Crystal & Symmetry & Theory & ΔH$_{f}$ [eV atom⁻¹] \\
\hline
AgGaSiS$_{4}$ & I$\bar{4}$ & r²SCAN & -0.68 \\